| compound | case | method | remark | passivation reaction energy (negative if exothermic) exchanging atoms with orthorhombic S8 (Fermi level at mid-gap of amorphous InGaZnO4) [eV] | passivation reaction energy (negative if exothermic) from H2S, releasing H2 (Fermi level at mid-gap of amorphous InGaZnO4) [eV] |
|---|---|---|---|---|---|
| V_O–S complex near the a-SiO$_{2}$/a-InGaZnO$_{4}$ interface | z = 1.3 Å into amorphous InGaZnO$_{4}$, with z = 0 at interface 1 | HISS | one site in one model; a lower structure may be missing; includes a wider rearrangement of the stack; not checked against measurements | 0.02 | 0.51 |